At the HSE06 level, orthorhombic SnAg4Au (010) in Amm2, #38 (9.2 Å thick) shows a work function φ of 4.35 eV. At the TASK level, Mg2PtPd in Cmmm shows a N(E) within ~0.4 eV of EF of 0.216 states/eV per atom. According to HSE06, B_Si (site 3 of 5) in monoclinic Ta3Si5C8 in Pm, #6 (1 out of 10) (remark: doubtful: the cell isn't fully relaxed) has a N(E) within ~0.4 eV of EF of 0.252 states/eV per atom. At the r2SCAN+D3(BJ)+SOC level, Cu_i (q = 0) in orthorhombic Cu2BaSi in Pmmn, #59 (calculated in a cell of 32 atoms) shows a N(E) within ~0.4 eV of EF of 0.398 states/eV per atom. At the PBEsol level, orthorhombic PdIrGe2 in Pmn21, #31 shows a Debye temperature (elastic) of 343.9 K. According to optB88-vdW, orthorhombic AlZr3N in Cmcm, #63 has a N(E) within ~0.4 eV of EF of 0.632 states/eV per atom. According to vdW-DF, monoclinic ZnPdLiNaO4 in P2/m, #10 has an E_f of -1.39 eV atom⁻¹. According to PBEsol, trigonal MoTaN2 (11-20) in P-3m1, #164 (8.6 Å thick) has a surface energy σ of 2.71 J m⁻².